Compound & Case & Method & Remark & Mean Z*aa(Sn) [e] & Mean Born charge of tin in the b direction [e] & Average Born effective charge of Sn along the c axis [e] & Mean Z*aa(O) [e] & Mean Born charge of oxygen in the b direction [e] & Average Born effective charge of O along the c axis [e] \\
\hline
Ruddlesden-Popper Sr4Ti3O10 with 2 Sn for Ti in 2 formula units & lowest arrangement found, stress-free, space group Cmce, the ideal Ruddlesden-Popper cell's axes a ≤ b & PBEsol on r2SCAN+rVV10 geometries & not checked against measurements; the Ruddlesden-Popper cell can't hold tilts that may lower it; functionals give different space groups & 4.20 & 4.20 & 4.98 & -2.79 & -2.79 & -2.67 \\